Within BEEF-vdW, on RPBE's structures, the (001) surface of BaPd2Se4 (P21/m) is found to have an adsorption energy ΔE_O calculated with the BEEF-vdW functional of 1.20 eV, a BEEF-vdW adsorption energy of CO of -0.41 eV and a ΔΔE_ads(O − CO) from DFT with BEEF-vdW of 1.61 eV.
The (001) surface of Ta4BeB3 (Amm2) (slab: large) was studied in BEEF-vdW, on RPBE's structures, where its adsorption energy ΔE_O calculated with the BEEF-vdW functional equals -2.48 eV.
a (110)-oriented Pd₃Te₂ surface (Cmcm, #63) was studied in BEEF-vdW, on RPBE's structures, where its adsorption energy ΔE_O calculated with the BEEF-vdW functional equals 2.16 eV, its BEEF-vdW adsorption energy of CO equals -0.62 eV and its ΔΔE_ads(O − CO) from DFT with BEEF-vdW equals 2.78 eV.
Within BEEF-vdW, on RPBE's structures, a (001)-oriented MoSi2-type FeAl₂ surface (I4/mmm, #139) is found to have an adsorption energy ΔE_O calculated with the BEEF-vdW functional of -1.70 eV.
a (101)-oriented L10 MnPt surface was studied in BEEF-vdW, on RPBE's structures, where its adsorption energy ΔE_O calculated with the BEEF-vdW functional equals -0.18 eV, its adsorption energy ΔE_N calculated with the BEEF-vdW functional equals 0.49 eV and its nitrogen adsorption energy minus oxygen adsorption energy with the BEEF-vdW functional equals 0.67 eV.
a (111)-oriented TiMnPt₂ surface (P4/mmm, #123) was studied in BEEF-vdW, on RPBE's structures, where its adsorption energy ΔE_O calculated with the BEEF-vdW functional equals -1.09 eV, its adsorption energy ΔE_N calculated with the BEEF-vdW functional equals -0.50 eV and its nitrogen adsorption energy minus oxygen adsorption energy with the BEEF-vdW functional equals 0.59 eV.
Within BEEF-vdW, on RPBE's structures, the (111) surface of Fe3Ge (Pm-3m) is found to have an adsorption energy ΔE_O calculated with the BEEF-vdW functional of -0.37 eV.
a (111)-oriented β-ZrSi surface (Cmcm, #63) (slab: large) was studied in BEEF-vdW, on RPBE's structures, where its adsorption energy ΔE_O calculated with the BEEF-vdW functional equals -1.68 eV, its BEEF-vdW adsorption energy of OH equals -1.101 eV and its ΔΔE_ads(O − OH) from DFT with BEEF-vdW equals -0.57 eV.
Within BEEF-vdW, on RPBE's structures, the (01-18) surface of Ti4CN3 (R-3m) is found to have an adsorption energy ΔE_O calculated with the BEEF-vdW functional of -0.60 eV.
a (211)-oriented Co₂B surface (I4/mcm, #140) was studied in BEEF-vdW, on RPBE's structures, where its adsorption energy ΔE_O calculated with the BEEF-vdW functional equals -0.64 eV.
a (110)-oriented D03 Fe₃Al surface was studied in BEEF-vdW, on RPBE's structures, where its adsorption energy ΔE_O calculated with the BEEF-vdW functional equals -1.05 eV, its adsorption energy ΔE_N calculated with the BEEF-vdW functional equals -0.93 eV and its nitrogen adsorption energy minus oxygen adsorption energy with the BEEF-vdW functional equals 0.12 eV.
Within BEEF-vdW, on RPBE's structures, the (010) surface of Sc7Sb2Te2 (Imm2) is found to have an adsorption energy ΔE_O calculated with the BEEF-vdW functional of -3.79 eV.
The (001) surface of ZrS (P4/nmm) was studied in BEEF-vdW, on RPBE's structures, where its adsorption energy ΔE_O calculated with the BEEF-vdW functional equals -0.61 eV.
Within BEEF-vdW, on RPBE's structures, a (100)-oriented Hf₃PbN surface (Pm-3m, #221) (slab: large) is found to have an adsorption energy ΔE_O calculated with the BEEF-vdW functional of -3.70 eV.
The (111) surface of VW (Cmmm) was studied in BEEF-vdW, on RPBE's structures, where its adsorption energy ΔE_O calculated with the BEEF-vdW functional equals -2.19 eV, its adsorption energy ΔE_N calculated with the BEEF-vdW functional equals -1.91 eV and its nitrogen adsorption energy minus oxygen adsorption energy with the BEEF-vdW functional equals 0.28 eV.